An O atom (of a hydroxyl; neighbours Zn at 2.05 Å (which has 4 O), Zn at 2.05 Å (4 O), Ga at 2.19 Å (5 O); H at 0.977 Å; 0.98 Å from the defect) at interstitial H (charge +1; as a hydroxyl; nearest metals Zn at 2.4 Å, Zn at 2.4 Å, Zn at 2.5 Å, Ga at 2.6 Å and Ga at 2.7 Å) in amorphous GaZnO_x (Ga/Zn = 1/1) (spectral broadening 1 eV, measured ZnO peak used as the energy calibration standard) was studied in r²SCAN with half a core hole (remark: not checked against measurements; a learned potential made the glass; includes a lasting rearrangement of the glass), where its X-ray absorption cross section at the single peak of the oxygen K edge equals 1.49 Mb.
Within r2SCAN, a Zn atom (bonded to 4 O; 2.87 Å from the defect) at an O vacancy holding two H (charge 0; as two H on metals; the missing O was bonded to 4 Zn; nearest metals Zn at 1.6 Å, Zn at 2.1 Å, Zn at 2.1 Å, Zn at 2.7 Å and Zn at 3.5 Å) in amorphous Ga-Zn oxide (Ga:Zn = 1:5) (remark: not checked against measurements; a learned potential made the glass; includes a lasting rearrangement of the glass; with the core hole its sign may differ) is found to have a Zn 1s BE shift (initial state only) vs. mean Zn BE of the defect-free film of -0.02 eV and an initial-state zinc 1s core-electron binding energy minus that of the same atom without the defect of -0.08 eV.
Within r²SCAN+rVV10, the reaction PH3(g) → PH2* + H* (dissociative adsorption) at the two atoms of one dimer (bare Si and bare Si) on 3C-SiC(001)-2×1, otherwise covered with H (1.52 nm² surface cell) (remark: this method missed its lab check on barriers) is found to have an activation energy from the adsorbed state of 0.40 eV, a transition-state energy relative to the separated reactants of -0.79 eV and an activation energy of the reverse reaction of 2.48 eV.
Mg on In's site next to a vacancy of In in bixbyite In2O3 (Ia-3) (on the In site with 6 O neighbours at a mean 2.18 Å and the In site with 6 O neighbours at a mean 2.19 Å, net spin 0 μB at charge -2 and 1 μB at charge -3, in a metastable form at charge -2) was studied in HISS (remark: one charge is never the lowest (negative U); a lower electronic state was found; the pair isn't bound at some charges; one vibration describes it poorly; the host also self-traps holes; from an extrapolated curve; such barriers missed their lab check, and real ones can be far lower), where its Marcus barrier height for hole trapping at the defect with charge -3 equals 0.11 eV.
Within DD-PBE0 on HSE06 geometries, scandium replacing hafnium neighboring nitrogen replacing oxygen in HfO₂ (Pca2₁) (charge +3, spin 1/2, on the O site with 3 Hf at a mean 2.10 Å, about C1 symmetry, nucleus: Sc with 6 O at 1.96 to 2.27 Å and 1 N at 2.29 Å, part of the defect, 2.29 Å from the atom with the most spin) (remark: not checked against measurements; the electron may be partly the host's own) is found to have a scandium-45 quadrupole coupling constant (QCC) of -32.8 MHz.
One impact of a neutral 25 eV Ar atom on β-Si3N4(0001) with 6.0 NH2 and 6.0 NH per nm², after 4.0 exchanges per nm² of NH2 for Cl (incident along the normal, on a line that passes 1.45 Å from Cl 0.3 Å above the top and 1.65 Å from H 0.8 Å below the top, slab at 0 K, depths below the host's highest atom, negative above it) was studied in r²SCAN molecular dynamics (remark: one trajectory, not a mean), where its kinetic energy of the target slab 303.1 fs into the simulation equals 3.94 eV and its kinetic energy of the target slab 465 fs into the simulation equals 3.53 eV.
oxygen-vacancy–fluorine complex near the interface of an amorphous La₂O₃ film on amorphous SiO₂ (at a depth of 0.5 Å in amorphous La₂O₃ from interface 1) was studied in r2SCAN (remark: one site in one model; not checked against measurements), where its binding energy with respect to atomic F (positive = exothermic binding), q = +1 → +1 equals 6.86 eV and its binding energy of F relative to a free F atom (positive if bound), Fermi level at midgap of amorphous La₂O₃ equals 6.59 eV.
Within LAK on r²SCAN geometries, an O atom (bonded to 1 Ga and 3 Zn; 3.91 Å from the defect) at an O vacancy (charge 0; the missing O was bonded to 3 In; nearest metals In at 1.9 Å, In at 1.9 Å, In at 2.3 Å, Zn at 3.5 Å and Zn at 3.5 Å) in amorphous In-Ga-Zn oxide (In:Ga:Zn = 3:1:2) (remark: such values missed their lab check; a learned potential made the glass) is found to have a ¹⁷O NMR quadrupolar coupling parameter C_Q of -3.30 MHz.
the product complex of the gas-phase ligand exchange Ru(acac)2(CO)2 + AlH3 → RuH(acac)(CO)2 + AlH2(acac) (singlet; acac: acetylacetonate) was studied in ωB97M-V//ωB97X-D3(BJ) (remark: not checked against measurements), where its enthalpy at 298 K with respect to the infinitely separated reactants equals -307.6 kJ/mol.
Yttrium replacing antimony in antimonselite (Sb₂Se₃) (4c Wyckoff site, 6 Se neighbors, mean distance 2.95 Å) was studied in DD-RSH-CAM (remark: the carriers may be the host's own; a charge may not be stable), where its transition level ε(−2/0) measured down from the CBM equals 0.05 eV.
cyclo[C(CCH2)CHCHCHCH] adsorbed on Ni-terminated δ-Ni2Si(100) (axes b < a < c) precovered with 15.3 Si per nm² (surface cell area 1.05 nm²) was studied in RPBE//rev-vdW-DF2 (remark: the same calculation in rev-vdW-DF2 missed its lab check on clean surfaces; the surface itself rearranges), where its binding energy to the surface (negative if bound) equals -0.90 eV and its shift in adsorption energy vs. the clean surface (positive if weaker) equals 0.46 eV.
An N atom (in C6H17N3Zr; bonded to 2 C and Zr; N-C 1.44 to 1.45 Å, N-Zr 2.04 Å; one of 2 alike) of the adsorbed product of the step O-Zr(NMe2)3* + H → O-Zr(NMe2)2(NMeCH2)* + H2 (earlier: Zr(NMe2)4 binds at O-H and loses NMe2 as HNMe2) on low-cristobalite SiO₂ (101) facet terminated by single silanols at 4.9/nm² (areal coverage of 0.61 per square nanometer) was studied in r²SCAN on r²SCAN+rVV10 geometries (remark: the product may have lower forms), where its atoms-in-molecules (AIM) charge on N in the ground state equals -1.30 e, its Bader atomic charge q(N) in the core-hole final state, hole charge counted equals -1.21 e, its increase in the adsorbate's Bader electron population with the core hole (an overestimate of the charge transfer) equals 0.12 and its peak-to-peak variation of the initial-state nitrogen 1s shift among like atoms equals 0.05 eV.
The band of the twist of CH2 bonded to C and N (3 modes per cell) at the reacting site after the step Si-H* + Hf(NEtMe)4 → Si-Hf(NEtMe)3* + HNEtMe on H-terminated Si(100)-(2×1) (one H per dimer atom) (cell area 1.2 nm²) was studied in r²SCAN+rVV10 (remark: not checked against measurements; the product may have lower forms), where its per-cell infrared absorption intensity for light polarized normal to the surface equals 2.6 km/mol.
Within RPBE ΔSCF on r²SCAN+rVV10 geometries, a surface Cu atom (bonded to 8 Cu, and to C and Mo of the adsorbate; 0.1 Å above the adsorbate-free surface's top heavy atom; one of 4 alike) beside reacted Mo(CO)6 (split into C5MoO5 (on Cu) and CO (on Cu)) on clean (100) surface of copper (areal coverage of 0.99 per square nanometer) (remark: its lab check passed, but had no case like this; other products may be lower) is found to have a Cu 2p3/2 core-level binding energy (CLBE, Fermi-level reference, aligned to one measured peak) of 932.78 eV and a binding energy offset of the copper 2p3/2 photoemission peak from the substrate's own peak of -0.03 eV.
the oxygen interstitial (O_i) in the vicinity of the SiO₂–4H-SiC(112̄0) interface (4H-SiC side of interface 2, 7.4 Å deep, C_1Si_2 in the +2 state, Si_4 in the -2 state) was studied in TASK (remark: one site in one model; its depth differs with its charge; the same calculation in HSE06 missed its lab check), where its effective U for charge state -1 equals -2.34 eV.
Within r²SCAN-D4//ωB97X-D3(BJ), the gas-phase proton-transfer reaction Sc(CH₃O)Br₂ + CH₃OH → Sc(CH₃O)₂Br + HBr (remark: the same calculation in ωB97M-V missed its lab check on transition metals' reaction enthalpies) is found to have an enthalpy change from reactants to products at 298 K of 29.0 kJ/mol.